Simulation summary

1. AgCd3PS6 (space group Cc, No. 9), neutral native Cd interstitial, supercell size: 44 atoms: DFT-r2SCAN calculated maximum gap around the Fermi energy 1.194 eV, calculated occupied-unoccupied gap 1.194 eV
2. Ba2AgZn3 (space group Fmmm), Au substituting for Ag, 1 in 4: DFT-r2SCAN density of electronic states g(E) within roughly 0.4 eV on either side of the Fermi level 0.691 states/eV per atom
3. HfTaSSe3 (space group P3m1, No. 156), Br incorporated on the S sublattice, substitution level 1/4: PET-MAD-S 1.6 (machine-learned potential) (remark: doubtful: it includes the strain energy of another functional's geometry) ΔE_sub -0.5 eV
4. monoclinic MgWO4, Mn incorporated on the W sublattice, substitution level 1/4: DFT-HSE06 (remark: doubtful: it includes the strain energy of another functional's geometry) ΔE_sub 7.0 eV
5. Ti4Ga2Sn5Ge (space group Cm): DFT-r2SCAN average bond length from Ge to its 12 closest atoms 3.055 Å, average bond length from Sn to its 12 closest atoms 3.050 Å
6. Hf4Cr3C2N5 (space group R3m, No. 160): DFT-PBEsol density of electronic states g(E) within roughly 0.4 eV on either side of the Fermi level 0.408 states/eV per atom, spin polarization near EF 24.95 %, maximum local spin moment 1.892 μ_B
7. IrCoPbO6 (space group P312, No. 149), neutral vacancy on the O sublattice, supercell size: 27 atoms: DFT-r2SCAN density of electronic states g(E) within roughly 0.4 eV on either side of the Fermi level 0.396 states/eV per atom, spin polarization near EF -16.75 %, maximum local spin moment 0.840 μ_B
8. ordered Ga0.5Al0.25In0.25Te0.5S0.5 (space group Cm, No. 8): HSE06+D3(BJ) calculated energy band gap 1.4 eV
9. Ta5NbW6 (space group Immm, No. 71): DFT-PBEsol formation enthalpy -0.1 eV/atom
10. Nb5B2As (space group Fmmm, No. 69), neutral vacancy on the As sublattice, supercell size: 32 atoms: HSE03 density of electronic states g(E) within roughly 0.4 eV on either side of the Fermi level 0.366 states/eV per atom
11. Ti2Mo2N3 (space group I4/mmm), (100) surface, 4.2 Å film: DFT-r2SCAN mean nearest-neighbor separation 2.068 Å, vertical distance between the film's topmost and bottommost nuclei 2.415 Å, minimum nearest-neighbour distance 2.046 Å
12. Heusler Co2MnGa (space group Fm-3m), Zn substituting for Mn, 1 in 8: DFT-r2SCAN unit-cell parameter a 5.712 Å, mean distance between the dopant and its 8 nearest neighbours 2.424 Å, volumetric strain based on volume per atom 1.816 %
13. PbZrF6, (110) slab, approximately 9 Å thick: DFT (LDA) conduction band minimum below the vacuum level 3.5 eV
14. Zr2IrPtSi2(010) slab (space group Pmn21, No. 31), 13.1 Å thick film: DFT-PBEsol density of electronic states g(E) within roughly 0.2 eV on either side of the Fermi level 0.585 states/eV per atom
15. ordered In0.5GaAl0.5O3 (space group R-3, No. 148): DFT-PBEsol K0 177 GPa
16. TiCoAs(010) slab (space group Pnma, No. 62), 5.5 Å thick film: DFT (LDA) density of electronic states g(E) within roughly 0.2 eV on either side of the Fermi level 1.226 states/eV per atom
17. ordered Ta1.5Nb1.5Pt(10-10) slab (space group R32, No. 155), 4.2 Å thick film: DFT-HSE06 (remark: doubtful: it includes the strain energy of another functional's geometry) surface energy 2.8 J/m^2
18. ordered Mg0.25Cd0.75Se0.5Te0.5 (space group P3m1, No. 156), As incorporated on the Se sublattice (site 1 of 4), substitution level 1/12: DFT-r2SCAN unit-cell parameter a 4.450 Å, c-axis length 29.31 Å, mean distance between the dopant and its 4 nearest neighbours 2.595 Å, volumetric strain based on volume per atom -0.277 %
19. Ni(110) slab (space group Fm-3m, No. 225), 7.3 Å thick film: DFT-PBEsol mean nearest-neighbor separation 2.363 Å, vertical distance between the film's topmost and bottommost nuclei 5.925 Å, minimum nearest-neighbour distance 2.350 Å
20. Cs2NbCl4I2 (space group I4/mmm, No. 139): PET-OMat-S (machine-learned potential) formation enthalpy -1.6 eV/atom
21. TaFeCo2As2 (space group Pmc21, No. 26): rMS-RPBEl density of electronic states g(E) within roughly 0.4 eV on either side of the Fermi level 0.563 states/eV per atom, spin polarization near EF -15.88 %, maximum local spin moment 2.764 μ_B
22. Pt2ZnSi2(110) slab (space group C2/m, No. 12), 4.1 Å thick film: N12 (remark: doubtful: it includes the strain energy of another functional's geometry) surface energy 1.5 J/m^2
23. MgLa2O4(110) slab (space group Cmce, No. 64), 12.5 Å thick film: DFT-r2SCAN surface energy 1.4 J/m^2
24. MgCd2Te3 (space group P3m1, No. 156), Bi incorporated on the Te sublattice (site 3 of 6), substitution level 1/18: BLYP+D3 (remark: doubtful: the moment doesn't fit the electron count, so bands are partly filled on this k-mesh) net spin magnetisation per cell 0.511 μ_B, maximum local spin moment 0.187 μ_B
25. Pd2Te3 (space group R-3), neutral N interstitial, 40-atom cell, Pd-rich: DFT-r2SCAN (remark: doubtful) formation energy 2.7 eV
26. ScGe2 (space group C2/c), neutral Ge vacancy (site 1 of 3), 48-atom cell, Ge-rich: MACE-MPA-0 (machine-learned potential) formation energy 1.1 eV
27. In4AlBP4As2 (space group P1, No. 1): r2SCAN-L (remark: doubtful: it includes the strain energy of another functional's geometry) ΔE_mix vs. Cm In2BP2As and Cm In2AlP2As 2.187 meV per atom
28. LaRhPdGa2 (space group P4/nmm, No. 129), neutral Pd-on-Rh antisite defect, supercell size: 30 atoms: mBEEF density of electronic states g(E) within roughly 0.4 eV on either side of the Fermi level 0.549 states/eV per atom
29. Pd5Se2 (space group C2/c), (001) surface, 10.9 Å film: DFT-r2SCAN surface energy 0.8 J/m^2
30. CoTeBr (space group C2/m): PBEsol+DMFT largest lasting magnetic moment of any d shell in the paramagnetic regime 0.079 μ_B, maximum instantaneous local moment of a d shell 1.391 μ_B
31. Y4Pd3Ge (space group Pmm2, No. 25), neutral vacancy on the Ge sublattice, supercell size: 32 atoms: DFT-PBEsol density of electronic states g(E) within roughly 0.4 eV on either side of the Fermi level 0.707 states/eV per atom
32. MgFe2 (space group P63/mmc): r2SCAN+rVV10 calculated energy band gap 0.0 eV